| crystal | symmetry | method | nearest neighbours (S–S) [Å] | nearest neighbours (Bi–O) [Å] | nearest neighbours (Bi–S) [Å] |
|---|---|---|---|---|---|
| Bi3O2S3 | I4/mmm | r2SCAN+rVV10 | 2.07 | 2.34 | 2.50 |